DFT results

RbCl₂ in I4/mmm, No. 139, +3% biaxial strain in the (110) plane, other dimensions held
functional: r2SCAN
computed smallest direct gap: 2.912 eV

KLaSn2O6 in I-42m, +2% biaxial strain in the (001) plane
functional: r2SCAN
mean electron mass: 0.33 electron masses

Ni2In in Fd-3m
functional: HSE06
computed band gap: 0.00 eV

B₇As₃Sb₄ in R3, No. 146
functional: HSEsol
computed smallest direct gap: 2.615 eV